First-principles data

V$_2$Te$_3$ (R$\bar{3}$c), neutral tellurium interstitial (Te$_{i}$), supercell size: 30 atoms, chemical potential limit: Te-rich / PBEsol / energy of formation 2.74 eV
Ca$_2$RuIr$_3$Si$_4$ (P$\bar{4}$m2) / HISS / average DOS within approximately ±0.4 eV of the Fermi level 0.317 states/eV per atom
Sc$_7$Cl$_{12}$ (R$\bar{3}$), zirconium incorporated on the scandium sublattice (ZrSc) (6-fold site), 1 out of 14 / r2SCAN / substitution energy E$_{sub}$ 1.36 eV
RhClI2, Te substituting for I in a sheet, 1 in 16 / r2SCAN (remark: doubtful) / E$_{vac}$ − E$_{VBM}$ 6.01 eV
SrCaB$_4$C$_4$ (I422) / AM05 / electron effective mass m* 0.66 m₀
Pt$_2$Si$_3$ (P6$_3$/mmc), germanium incorporated on the platinum sublattice (GePt), 1 out of 12 / PET-MAD-S 1.6 (machine-learned potential) / substitution energy E$_{sub}$ 2.65 eV
FeSn$_4$ (P4/mcc) / HSE06 (remark: doubtful) / average DOS within approximately ±0.2 eV of the Fermi level 0.136 states/eV per atom
Au$_2$SeCl$_2$ (P$\bar{1}$) / r²SCAN+D3(BJ) / formation energy per atom -0.33 eV per atom
Cs$_2$K$_2$HgAs$_2$ (R$\bar{3}$m), neutral mercury-site vacancy (VHg), 28-atom cell, μ$_i$ = μ$_i$(pure element) / HSE06 (remark: doubtful: it includes the strain energy of another functional's geometry) / energy of formation 1.80 eV
Zr$_2$TiMoC$_4$ (P$\bar{1}$) / LDA / average DOS within approximately ±0.4 eV of the Fermi level 0.341 states/eV per atom
ScRu$_2$CoGa$_4$ (R$\bar{3}$m), iron incorporated on the cobalt sublattice (FeCo), 1 out of 4 / r2SCAN / substitution energy E$_{sub}$ 0.79 eV
Mg2Ti3AlS8 (R-3m), neutral Mg-on-Ti antisite, 28-atom cell, from the pure elements / TM (remark: doubtful: it includes the strain energy of another functional's geometry) / energy of formation -0.03 eV